rutile chromium dioxide (P4$_2$/mnm) by DFT-r2SCAN → E$_f$ -2.2 eV atom⁻¹; vs observed: formation enthalpy -598 kJ/mol (298 K)
Mo$_2$CoAs$_3$ (Imm2) by a learned potential, on a structure that the potential relaxed and DFT didn't → V$_{MLIP}$ (MLIP-relaxed geometry, not DFT-relaxed) 15.68 Å³/atom, MLFF formation energy E$_{form}$ of the MLFF-optimised structure without DFT re-optimisation -0.187 eV atom⁻¹, machine-learned force field energy above the hull of competing phases (MLFF-optimised geometry, not optimised by DFT) 144 meV atom⁻¹
Mn$_2$WO$_5$ (Pbca) by r²SCAN+U → total magnetic moment per atom 0.0 μB/atom
Ba$_4$Mn$_2$TiSnO$_{11}$ (P4$_2$/mmc), (112) face by DFT-r2SCAN → E$_{surf}$ 0.9 J/m^2